First-principles data

Formula; Space group; Case; Method; Remark; Result
wurtzite AlN; P63mc; interstitial N, in its lowest form at each charge; DD-r²SCAN; not checked against measurements; "V_rel (q = 0) 10.8 Å3; strain derivative of the formation energy in charge state 0 under tensile biaxial strain in the (001) plane -250 meV/%; minimum ∂E_form/∂ε over orientations, uniaxial tension along [100] with lateral relaxation, charge state 0 -115 meV/%; highest slope of formation energy vs. tensile strain among defect orientations, uniaxial stress along [100], charge 0 -37 meV/%"
orthorhombic HfO2; Pca21; Mg(Hf)–Si(Hf) center, in its lowest form at each charge; DD-r²SCAN; not checked against measurements; "relaxation volume (charge state -2, electron reservoir at the VBM) -2.1 Å3; defect relaxation volume in charge state -2 at EF = E_CBM -5.8 Å3; linear strain dependence of the formation energy under in-plane biaxial tension on (001), defect charge -2, Fermi level pinned at the valence band edge 128 meV/%; dE_f/dε (uniaxial stress ∥ [100], tensile ε > 0, q = -2, EF = E_VBM) 47 meV/%"
beta-N4Si3; -; Ir(i), in its lowest form at each charge; r2SCAN meta-GGA; not checked against measurements; "relaxation volume (charge state -1, electron reservoir at the VBM) 5.2 Å3; defect relaxation volume in charge state -1 at EF = E_CBM 2.9 Å3; linear strain dependence of the formation energy under in-plane biaxial tension on (001), defect charge -1, Fermi level pinned at the valence band edge -63 meV/%; rate of change of the formation energy with uniaxial-stress tensile strain along [100], q = -1, Fermi energy at the valence band edge, lowest value over orientations -171 meV/%; max ∂E_form/∂ε for [100] uniaxial stress, tension positive, maximum taken over orientations, charge state q = -1, εF = VBM 113 meV/%"
cubic RuSi; Pm-3m; off-center H on the Si site; r2SCAN meta-GGA; -; "relaxation volume V_rel calculated with a supercell of 216 lattice sites -5.2 Å3; d_min(defect–Ru) 1.76 Å; distance of the H defect atom from the centre of its site 1.08 Å; Bader charge of the H defect atom -0.12 e"